Calculated properties

* Au2MnGa (I4/mmm): r2SCAN maximum on-site magnetic moment 4.16 Bohr magnetons, magnetic polarization J 0.00 T, absolute value of the spin polarization at EF 0.0 %, energy change from FM to the most stable non-FM ordering -9 meV per magnetic atom
* BiSCl (bismuth sulfochloride) (Pnma): r2SCAN magnetization M 0.0 μ_B/atom